## InBPAs (space group Pmm2)
PET-OMAD-S (machine-learned potential) results
bulk modulus B: 89 GPa